When MgYAlGe2 (space group P3m1) is calculated with DFT (PBEsol), the formation energy from the elements is -0.51 eV/atom. When L12 FePd3 (P = 7.5 GPa) is calculated with MEAM (force field) (remark: without LO-TO splitting), the highest optical phonon frequency at Γ is 219 cm^-1. When ordered Sr0.5Ca0.5O (space group I4_1/amd) is calculated with r2SCAN+D3(BJ), the average volume per atom is 15.3 Å^3/atom. When Hg2MgS3 (space group Imm2) is calculated with PET-OMat-S (machine-learned potential) (remark: without LO-TO splitting), the highest optical phonon frequency at Γ is 328 cm^-1. We ran HSE06 hybrid DFT on CdPd3 (space group Pmm2) and found that its density of states N(E) averaged over approximately E_F ± 0.2 eV is 0.374 states/eV per atom and its ⟨v_F⟩ is 5.149 10⁵ m/s. We ran rVV10 on Bi3SbTe6 (space group Cm) and found that its Γ-point frequency of the computational cell's topmost phonon branch is 144.5 cm^-1 and its enthalpy of mixing ΔH_mix from the R3m end members Bi2Te3 and Sb2Te3 is 0.856 meV/atom. We ran evGW0@r2SCAN on BaSrTe4Ti (space group P2_1/m) and found that its theoretical energy gap is 2.50 eV. We ran r2SCAN meta-GGA on VSe (vanadium monoselenide) (space group P6_3/mmc) ((0001) plane strained biaxially by -0.8%) (remark: not the ground state) and found that its lattice strain Δd/d_0 of the (0001) planes is 0.656 %. When perovskite AlCTi3 is calculated with r2SCAN meta-GGA, the average volume per atom is 14.5 Å^3/atom. When CrB4 (chromium tetraboride) (space group Immm) (uniaxial [100] strain of +0.8%) is calculated with MACE-MPA-0 (machine-learned potential), the strain energy is 0.626 meV/atom and the applied uniaxial stress (σ > 0 for tension) is 3.343 GPa. When Co2P2Y (space group I4/mmm) is calculated with DFT (PBEsol), the c13 is 106.3 GPa, the c33 is 273.1 GPa, the c44 is 126.3 GPa, the highest spin magnetic moment among all atomic sites is 0.594 μ_B, the ν (Hill average) is 0.223 and the polycrystalline longitudinal sound velocity is 6.876 km/s. We ran DFT (PBEsol) on LuMg2NbO6 (space group R3) (remark: doubtful) and found that its hole effective mass (harmonic mean over directions) is 1.911 m0. We ran SevenNet-0 (machine-learned potential) on CsF6LiPt (space group P312) and found that its frequency of the lowest Γ-point optical mode (negative values denote imaginary frequencies) is 50.38 cm^-1. When AlBiGaSb (space group Cc) is calculated with PET-OMat-S (machine-learned potential), the frequency of the lowest Γ-point optical mode (negative values denote imaginary frequencies) is 42.64 cm^-1. When HgMg2O3 (space group Pmmm) is calculated with HSE06 hybrid DFT (remark: doubtful), the theoretical energy gap is 0.30 eV. When AlAs4GaInV (space group Pm) is calculated with MACE-MPA-0 (machine-learned potential), the bulk elastic modulus is 50 GPa. When AlIn3N5Sc (space group R3m) (uniaxial [1-100] strain of +1%) is calculated with DFT (PBEsol), the theoretical energy gap is 0.48 eV. We ran HSE03 on B2 cobalt aluminide ((111) plane strained biaxially by +1%) and found that its frequency of the lowest Γ-point optical mode (negative values denote imaginary frequencies) is 323.0 cm^-1. We ran r2SCAN meta-GGA on F2LaS2Sb (space group Pmn2_1) ((001) in-plane biaxial strain of +2.25%, no out-of-plane cell relaxation) (remark: without LO-TO splitting) and found that its highest optical phonon frequency at Γ is 386 cm^-1. When RbLaIn2Cl6 (space group R3) is calculated with SevenNet-l3i5 (machine-learned potential), the c11 is 7.79 GPa, the c12 is 8.31 GPa, the c13 is 1.69 GPa, the c33 is 4.11 GPa and the c44 is 3.23 GPa. We ran DFT (PBEsol) on Nb2TaTi (space group Fm-3m) (at the lattice parameters of TiTaMo2) (remark: without LO-TO splitting) and found that its highest optical phonon frequency at Γ is 246 cm^-1. We ran MS-PBEl on C2NV3 (space group Immm) ((001) plane strained biaxially by +1.5%) and found that its density of states N(E) averaged over approximately E_F ± 0.2 eV is 0.626 states/eV per atom. When CuHg2InSe4 (space group I-4) is calculated with HISS, the theoretical energy gap is 0.73 eV. We ran DFT (PBEsol) on Hf4N2PSn (space group P-6m2) and found that its bulk resistivity at room temperature is 17.1 micro-ohm cm.